ordered Mg$_2$IrGe$_{0.5}$Si$_{0.5}$ in P-6m2, Sb atom occupying a Ge lattice site (SbGe), on 1 of 4 sublattice sites by PET-MAD-S 1.6 (machine-learned potential) => substitution energy 0.38 eV
AuCuTeSe$_3$ in P2$_1$/m, Po atom occupying a Te lattice site (PoTe), on 1 of 8 sublattice sites by PET-MAD-S 1.6 (machine-learned potential) => substitution energy 0.45 eV